* clean (111) surface of copper, full inhibitor layer of acetylacetone (enol) (bound by Hacac → C5H7O2* + ½ H2), 1.48 nm² supercell, coverage of 2.7 molecules/nm²: optB88-vdW//r²SCAN+rVV10 (remark: r2SCAN+rVV10 missed its lab check on layers' densities and losses) mean ΔE_rxn per molecule -0.50 eV, reaction energy of re-inserting the least stable molecule into the layer -0.50 eV
* Cl adatom on freestanding monolayer 1T-SnSe2: dielectric-dependent range-separated hybrid r²SCAN (remark: such values missed their lab check) (+1/-1) CTL above the VBM 1.44 eV, (+1/-1) CTL below the CBM 0.93 eV, defect level ε(+1/-1) with respect to the vacuum level -5.61 eV
* amorphous ternary oxide containing indium and zinc in a mole ratio of 5 to 1, H atom (neighbours In at 1.83 Å (which has 4 O), In at 2.31 Å (5 O); nearest O at 2.67 and 2.77 Å) at an O vacancy holding one H (charge +1; as H on metal; the missing O was bonded to 3 In and 1 Zn; nearest metals In at 2.0 Å, Zn at 2.5 Å, In at 2.6 Å, In at 2.8 Å and In at 3.0 Å): LAK on r²SCAN geometries (remark: such values missed their lab check, which had only other elements; a learned potential made the glass) ²H C_Q 0.041 MHz, EFG asymmetry parameter η 0.49
* Si(001)-(2×1):H at an in-plane strain of −1.5%, reaction Ge2H6(g) + H* → GeH3* + GeH4(g) (exchange with a surface group; the molecule's Ge atom gives one of its own H atoms to the leaving group, and takes the surface's) at a surface Si atom, 2.29 nm² surface cell: transition-state theory on HSE06-D3(BJ)//r²SCAN+rVV10 (remark: not checked against measurements) base-10 logarithm of the rate constant (s⁻¹) at 800 °C, with the adsorbed state as the initial state 4.9, base-10 logarithm of the rate constant (s⁻¹) at 1000 °C, with the adsorbed state as the initial state 6.3